Simulation summary

r2SCAN run on ScCoTe (scandium cobalt telluride) in F-43m (remark: doubtful: it includes the strain energy of another functional's geometry) finished: E_f = -0.8 eV/atom
PBEsol run on intermetallic Li2IrGa in F-43m finished: mean density of states in a window of roughly ±0.4 eV centred on EF = 0.286 states/eV per atom